Computed values

r²SCAN on r²SCAN+rVV10 geometries run on hydroxyl-terminated α-Al2O3(0001) at a bridging OH coverage of 15.3 nm⁻², O atom (in CH3O3S, which has no bond to the surface; bonded to S; accepting an H bond from O; one of 2 alike) of reacted MeSO3H (split into CH3O3S (with no bond to the surface) and H (on O)), coverage 0.73 per nm² (remark: other products may be lower) finished: ground-state Bader charge of O = -1.36 e, net Bader charge of the core-ionized oxygen atom, core-hole charge included = -0.75 e, Bader electrons gained by the adsorbate upon core-hole creation (overestimates the charge transfer) = 0.08